Simulation summary

MgScRhZn (F-43m), (110) surface plane, slab thickness = 11.3 Å by r²SCAN -> mean distance to the nearest neighbour 2.699 Å, distance between the film's outermost nuclei 9.244 Å, shortest distance between two atoms 2.551 Å
Ba2In2Bi2P (C2/m), (010) surface plane, slab thickness = 10.8 Å by r²SCAN -> mean distance to the nearest neighbour 2.863 Å, distance between the film's outermost nuclei 9.037 Å, shortest distance between two atoms 2.508 Å
ScAgZn2 (F-43m), (110) surface plane, slab thickness = 11.3 Å by r²SCAN -> mean distance to the nearest neighbour 2.716 Å, distance between the film's outermost nuclei 9.717 Å, shortest distance between two atoms 2.635 Å
RbFeMo2O8 (P-3), (10-10) surface plane, slab thickness = 4.9 Å by GGA-PBEsol (remark: not the ground state) -> mean distance to the nearest neighbour 1.840 Å, distance between the film's outermost nuclei 5.519 Å, shortest distance between two atoms 1.693 Å
RuCuAl4 (P4/mmm), (101) surface, 6.7 Å film by GGA-PBEsol -> mean distance to the nearest neighbour 2.442 Å, distance between the film's outermost nuclei 4.612 Å, shortest distance between two atoms 2.414 Å
V7Ge (I4/mmm), (100) surface, 8.4 Å film by r²SCAN -> mean distance to the nearest neighbour 2.469 Å, distance between the film's outermost nuclei 6.673 Å, shortest distance between two atoms 2.419 Å
MoCoNi2 (Cmcm), (001) surface plane, slab thickness = 4.1 Å by r²SCAN -> mean distance to the nearest neighbour 2.352 Å, distance between the film's outermost nuclei 2.132 Å, shortest distance between two atoms 2.287 Å
Pt3Cu4 (I4/mmm), (100) surface plane, slab thickness = 5.5 Å by r²SCAN -> mean distance to the nearest neighbour 2.519 Å, distance between the film's outermost nuclei 4.597 Å, shortest distance between two atoms 2.436 Å
AlSnS2 (R-3m), (11-20) surface plane, slab thickness = 8.6 Å by r²SCAN -> mean distance to the nearest neighbour 2.416 Å, distance between the film's outermost nuclei 7.340 Å, shortest distance between two atoms 2.254 Å
ZrAg4, (001) surface slab, roughly 14 Å in thickness, a {110} face of the cubic parent, outermost silver substituted with copper by GGA-PBEsol -> mean distance to the nearest neighbour 2.691 Å, height between the outermost atoms 12.38 Å, distance from a replaced site to the nearest atom of the rest of the film 2.535 Å
Zr3CuAl3Si2 (P-62m), (10-10) surface, 5.8 Å film by r²SCAN -> mean distance to the nearest neighbour 2.564 Å, distance between the film's outermost nuclei 4.371 Å, shortest distance between two atoms 2.529 Å
Ru2Rh2NiAl5 (P4mm), (110) surface plane, slab thickness = 6.3 Å by r²SCAN -> mean distance to the nearest neighbour 2.514 Å, distance between the film's outermost nuclei 4.242 Å, shortest distance between two atoms 2.391 Å
TiNbNi2Zn2, (10-10) film, about 15 Å thick, with Co for the outermost Ni by GGA-PBEsol -> mean distance to the nearest neighbour 2.457 Å, height between the outermost atoms 13.65 Å, distance from a replaced site to the nearest atom of the rest of the film 2.327 Å
KPF6 (R-3), (11-20) surface, 7.3 Å film by r²SCAN -> mean distance to the nearest neighbour 1.760 Å, distance between the film's outermost nuclei 6.043 Å, shortest distance between two atoms 1.598 Å
Ti5Co4Al (P4/mmm), (110) surface, 4.1 Å film by GGA-PBEsol -> mean distance to the nearest neighbour 2.379 Å, distance between the film's outermost nuclei 2.186 Å, shortest distance between two atoms 2.302 Å
RhPtNiAl3 (P4mm), (110) surface plane, slab thickness = 6.2 Å by r²SCAN -> mean distance to the nearest neighbour 2.507 Å, distance between the film's outermost nuclei 4.360 Å, shortest distance between two atoms 2.370 Å